r²SCAN run on KV3Te3 (potassium vanadium telluride) (No. 2) finished: largest atomic moment = 1.78 μB, magnetisation = 0.00 T, lead of parallel spins over the best other order = -205 meV per magnetic atom
HSE run on Ba2HgAs2 (barium mercury arsenide) (No. 64) finished: calculated band gap = 0.7 eV
r²SCAN run on K2Ca2Ir2O9 (potassium calcium iridium oxide) (No. 5) finished: formation energy = -1.7 eV/atom
PBEsol+DMFT at 600 K run on MnSiF6 (No. 148), double counting: following, kelvin: 600 finished: magnetic ions' share of the states at the poorer edge of the gap by DMFT, taken as 0 if there is no gap or a wide band sets it = 0.0 %, mean lasting moment of the Mn atoms by DMFT = 4.9 μB
GGA-PBEsol run on CsGaO2 (P212121) finished: density = 5.59 g/cm³
rev-vdW-DF2 run on GeNBr (No. 29) finished: volume = 21 Å³/atom
r2SCAN+rVV10 run on TiSBr (No. 59) finished: volume = 22 Å³/atom
r2SCAN+rVV10 run on Ta3Sb2O10F (P1) finished: volume = 15 Å³/atom